{"formula": "intermetallic Ti4PtZn", "case": "(101) surface slab, approximately 9 Å thick", "xc": "HSE03", "calculated E_gap [eV]": 0.00}
{"formula": "In4HgSe3 (indium mercury selenide)", "sg": "No. 31", "case": "neutral Hg-on-In antisite (site 1 of 3), 32-atom host supercell, chemical potentials taken from the elemental phases", "xc": "HSE06 hybrid DFT", "remark": "doubtful: it includes the strain energy of another functional's geometry", "formation energy [eV]": 0.66}